| Compound | Symmetry | Case | Method | Remark | Relaxation volume (charge 0) [Å³] |
|---|---|---|---|---|---|
| alpha-quartz germania | P3121 | N(O) center, global-minimum configuration found for each charge state | HSE | not checked against measurements | 1.8 |